Computed values

We ran HSE06 on monoclinic lutetium titanate (Lu2Ti2O7) in C2/m (uniaxial strain ε = +1.5% along [001]) and found that its longest Lu bond length in the first coordination shell is 2.264 Å and its mean transverse strain ε_trans is -0.492 %.
When LuWO4 in P2/c (+0.8% biaxial strain in the (010) plane) is calculated with r2SCAN, the longest Lu bond length in the first coordination shell is 2.290 Å and the strain along the (010) plane normal is -0.984 %.
When monoclinic LuSbI6 in C2 ((001)-plane biaxial strain: +2%) is calculated with r²SCAN+D3(BJ), the longest Lu bond length in the first coordination shell is 2.984 Å and the strain along the (001) plane normal is -0.872 %.
We ran r2SCAN on Sr2Lu2Cu2Se3S3 in Cm (-1.5% uniaxial strain along [010]) and found that its longest Lu bond length in the first coordination shell is 3.322 Å and its mean transverse strain ε_trans is 0.358 %.